ZnO (P63mc), wurtzite structure, in biaxial tension in (0001), equal strains in the plane, free along its normal | r²SCAN | volume strain εV at 6.5% in-plane biaxial strain 2.9 % | volume strain εV at 7% in-plane biaxial strain -3.5 % | volume strain εV at 8% in-plane biaxial strain -2.8 %
NaCl (common salt) (Fm-3m), in tension along [110], other stresses relaxed | r²SCAN (remark: past the first instability in r2SCAN) | volume strain εV in tension at ε = 22.5% 13.0 % | volume strain εV in tension at ε = 25% 14.8 % | volume strain εV in tension at ε = 25.6% 15.4 % | volume strain εV in tension at ε = 26.2% 15.9 % | volume strain εV in tension at ε = 27.5% 16.9 % | volume strain εV in tension at ε = 28.1% 17.4 %
SiO2 (silicon(IV) oxide) (P41212), α-cristobalite structure, in tension along [110], other stresses relaxed | r²SCAN (remark: the structure may change to another form before the highest stress; past the first instability in r2SCAN) | volume strain εV in tension at ε = 15% 20.6 % | volume strain εV in tension at ε = 15.3% 20.8 % | volume strain εV in tension at ε = 15.6% 20.8 % | volume strain εV in tension at ε = 16.2% 20.9 % | volume strain εV in tension at ε = 17.5% 21.0 % | volume strain εV in tension at ε = 20% 21.5 %
CoSi (cobalt monosilicide) (P213), B20 structure, in shear on (001) along [100], other stresses relaxed | r²SCAN | change in volume when sheared to 18.6% strain 1.7 % | change in volume when sheared to 19.2% strain 1.7 % | change in volume when sheared to 20.1% strain 1.9 % | change in volume when sheared to 21% strain 1.9 %
TiAl (P4/mmm), L10 structure, under a constant hydrostatic tension of 2 GPa, in tension along [001], other stresses relaxed, stress and strain counted from the hydrostatic state | r²SCAN | volume strain εV in tension at ε = 1% 0.4 % | volume strain εV in tension at ε = 2.5% 1.0 %